Simulation summary

Crystal	Symmetry	Case	Functional	Remark	Result
AlZnSbS	R3m, No. 160	-	r2SCANh	-	theoretical smallest direct gap 0.714 eV
SnHfO4	Cmmm, No. 65	(001) plane strained biaxially by -4.5%	r2SCAN	-	unit cell dimension a 6.464 Å; cell length b 6.512 Å; cell parameter along the c axis 3.309 Å; calculated density 8.612 g/cm³; average nearest-neighbor distance 1.997 Å; smallest first-neighbour distance of tin 1.987 Å
LiK2Sb	F-43m, No. 216	-	TASK	-	hole effective mass (harmonic mean over directions) 0.654 m₀
AuNi4	C2/m, No. 12	-	EAM (force field)	-	cell volume per atom 12.4 Å3/atom
Rh4YCa	F-43m, No. 216	-	HSE06	-	formation energy -0.68 eV/atom
Zn2Mg2STe3	Pm, No. 6	-	r2SCAN	-	hole effective mass (harmonic mean over directions) 0.370 m₀
Co2CaSiSb	I4mm, No. 107	(001) plane strained biaxially by +2.4%	optB88-vdW	-	density of states N(E) averaged over approximately EF ± 0.2 eV 0.787 states/eV per atom
Cu2Nb3	I4/mmm, No. 139	-	PBEsol	-	lowest optical-branch frequency at the BZ center (negative for an imaginary mode) 104.9 cm⁻¹
InCdSbS	R3m, No. 160	-	r2SCAN	-	unit cell dimension a 4.442 Å; cell parameter along the c axis 21.39 Å; calculated density 5.193 g/cm³; average nearest-neighbor distance 2.628 Å; average distance between Cd and its 4 nearest neighbours 2.709 Å
Ir4ScSr	F-43m, No. 216	-	PET-OMat-S (machine-learned potential)	-	lowest optical-branch frequency at the BZ center (negative for an imaginary mode) 56.10 cm⁻¹
IrTi5	Cmmm, No. 65	-	PBEsol	without LO-TO splitting	highest optical phonon frequency at Γ 277 cm⁻¹
AgTbTe2	P-42_1m, No. 113	-	HSE06	-	cell volume per atom 30.2 Å3/atom
Ba2LaRuO6	R-3	-	PBE0	not the ground state	total magnetic moment per atom 0.30 Bohr magnetons per atom
Mo2Ta2CN3	Pm, No. 6	-	r2SCAN	-	electrical resistivity at 300 K 27.1 μΩ·cm
Cs4FrHBr4	I4/m, No. 87	uniaxially strained by +1.5% along [100]	PBEsol	-	cell volume per atom 44.8 Å3/atom
laitakarite (Bi4Se3)	R-3m	-	GFN1-xTB (tight binding)	without LO-TO splitting	highest optical phonon frequency at Γ 191 cm⁻¹